DFT results

monoclinic HfO2 (P2_1/c, monoclinic), substitutional barium on the hafnium site (BaHf), total spin moment of 1 μB in the -1 charge state and 0 μB in the -2 charge state / HSE06 (remark: one charge is never the lowest (negative U); the host also self-traps holes; such energies were too low in their lab check) / vertical transition energy for radiative hole capture, initial charge state -2 0.35 eV / optical ionization energy (vertical) for hole detrapping from charge -1 3.16 eV